GaInO4Zn in P2/m, defect pair of a F interstitial defect and a H interstitial defect (F(i)–H(i)), Ga and Zn ordered in rows, charge +1, spin 1/2, about C1 symmetry, nucleus: O with 2 Ga at 1.81 to 2.07 Å and 1 Zn at 2.02 Å, 2.25 Å from the atom with the most spin
functional: HSE06
remark: a lower, rearranged state exists
isotropic part of the ¹⁷O hyperfine tensor: -42.3 MHz
¹⁷O dipolar hyperfine coupling T (A∥ = a_iso + 2T): -60.6 MHz
¹⁷O nuclear quadrupole coupling e²Qq/h: -4.64 MHz
η: 0.86
integrated spin magnetization in the atom's Voronoi volume: 0.361 electrons
spin-up minus spin-down s occupation in the atom's PAW sphere: 0.008 electrons

amorphous silicon oxycarbide with 9% C and no H (modelled as Si42C10O64), one CH4 molecule
functional: transition-state theory on r²SCAN on r²SCAN+rVV10 geometries
remark: not checked against measurements; the glass is a bond-switching model; uncertain by an order of magnitude or more; a real film may be far more permeable
base-10 logarithm of the dilute-gas permeability P in mol/(m s Pa) at 200 °C, median across 5 cells: -32.0
base-10 logarithm of the dilute-gas permeability P in mol/(m s Pa) at 400 °C, median across 5 cells: -27.0
base-10 logarithm of the dilute-gas permeability P in mol/(m s Pa) at 900 °C, median across 5 cells: -21.9

beta-Ga2O3, defect pair of substitutional N on the O site and a vacancy on the Ga sublattice (N(O)–V(Ga)), charge +3, spin 1/2, on the Ga site with 4 O at a mean 1.84 Å and the O site with 3 Ga at a mean 1.91 Å, about Cs symmetry, nucleus: Ga with 5 O at 1.89 to 2.04 Å, 3.22 Å from the atom with the most spin
functional: r²SCAN on HSE06 geometries
CQ(⁶⁹Ga): 16.5 MHz
integrated spin magnetization in the atom's Voronoi volume: 0.003 electrons

amorphous SiO2 with 4.1 OH per nm², Hf(NO3)4 adsorbed on a full inhibitor layer of bis(dimethylamino)dimethylsilane (bound by SiMe2(NMe2)2 + H* → SiC4H12N* + C2H7N; 2.1 per nm²), 1.45 nm² cell
functional: transition-state theory on optB88-vdW//r²SCAN+rVV10
remark: not checked against measurements; one patch of a glass that a learned potential made; the slab has a lower form; with estimated vibrations
log10 of the molecular desorption rate constant in s⁻¹ at 150 °C: 10.0
log10 of the molecular desorption rate constant in s⁻¹ at 250 °C: 11.5
log10 of the molecular desorption rate constant in s⁻¹ at 350 °C: 12.5